Calculations on the (110) MoV₂Nb surface (space group #123) (film thickness 8.7 Å) with GGA-PBEsol yield a N(E) within ~0.2 eV of EF of 1.170 states/eV per atom.

Calculations on the (110) InHf₅ surface (space group #123) (film thickness 4.4 Å) with MS-B86bl yield a N(E) within ~0.2 eV of EF of 1.010 states/eV per atom.

Calculations on the (010) Ni₂TiHf surface (space group #11) (film thickness 9.9 Å) with r2SCAN meta-GGA yield a N(E) within ~0.2 eV of EF of 0.828 states/eV per atom.

Calculations on the (11-20) surface of SnGe3 (space group R-3) (10.3 Å film) with r2SCAN+rVV10 yield a N(E) within ~0.2 eV of EF of 0.310 states/eV per atom.

With HSE06 hybrid DFT, we obtain for RhLaSb₂ (space group #129) a N(E) within ~0.2 eV of EF of 0.539 states/eV per atom.

With HSE12s, we obtain for Bi₄Rh (space group #125) a N(E) within ~0.2 eV of EF of 0.488 states/eV per atom.

With PBEsol+SOC, we obtain for rutile VO₂ a N(E) within ~0.2 eV of EF of 0.513 states/eV per atom, a max. atomic spin moment ms of 1.028 μ_B and a maximum on-site orbital magnetic moment (absolute value) of 0.023 μ_B.

Calculations on the (101) Al₃CuCo₂ surface (space group #123) (film thickness 13.4 Å) with r2SCAN meta-GGA (remark: doubtful: the cells may be in different spin or electronic states, so their differences needn't come from the stated change) yield a N(E) within ~0.2 eV of EF of 0.491 states/eV per atom.